tetragonal RhCrSbO6 (No. 102) | r²SCAN+U | electron DOS mass mde 8.5 m₀ | effective density of states in the conduction band at 300 K 6.2e+20 cm^-3 | energy separation to the next conduction band of the same spin 0.00 eV | energy distance to the bottom of the conduction band of opposite spin 1.47 eV | mh* 2.3 m₀ | valence-band density-of-states effective mass 4.0 m₀
rhombohedral scandium formate (No. 167) | r²SCAN+rVV10 | 3d orbital population per Sc atom (occupied states) 1.2 | occupied Sc 3d band centre relative to the VBM -3.62 eV | 1s orbital population per H atom (occupied states) 0.8 | occupied H 1s band centre relative to the VBM -5.06 eV | 2p orbital population per C atom (occupied states) 1.9 | occupied C 2p band centre relative to the VBM -5.56 eV
Sc2MgAu4Zn (R-3m) | DFT-r2SCAN | unscreened Drude plasma energy 6.02 eV | lowest plasmon frequency 11.73 eV | quasi-static Q_LSPR (−ε1/ε2) at 633 nm 1.4 | αs (opaque sample) 28 % | visible transmittance T_vis at a film thickness of 10 nm 49 % | hyperbolic bandwidth 0.00 eV
monoclinic AgC2O2 (No. 14) | r²SCAN+rVV10 | elastic constant C44 11.9 GPa | elastic constant C55 11.9 GPa | elastic constant C66 12.0 GPa | elastic constant C15 3.8 GPa | elastic constant C25 -0.6 GPa | elastic constant C35 10.7 GPa